DFT results

Ru-adsorbed NiAl(100) (CsCl prototype, Al-terminated, one adsorbate atom per supercell), surface unit cell of area 131 Å²; LAK + Boltzmann transport (remark: the same calculation in r2SCAN missed its lab check on pure metals); diffusivity of surface scattering, 1 - p (0 if perfectly specular) 0.289; (ρ_film − ρ0)·t/2 for a thick film with two identical surfaces 3.26 μΩ cm nm; non-specular (diffuse) scattering cross section per defect 35.1 Å²; excess ρ·t over the clean surface for a normalized defect density of 1 nm⁻² 3.96 μΩ cm nm
calcium silicide CaSi (space group No. 63), Va_Si defect; r2SCAN + dilute-defect thermodynamics with r2SCAN vibrations (remark: this method missed its lab check on diffusion in compounds; uses lower magnetic states in which it wasn't relaxed); log10 of the equilibrium defect concentration per lattice site at 400 °C in the stoichiometric crystal -10.0; log10 of the equilibrium defect concentration per lattice site at 400 °C with 0.2 at.% excess Ca -2.4; log10 of the equilibrium defect concentration per lattice site at 400 °C with 0.2 at.% excess Si -16.5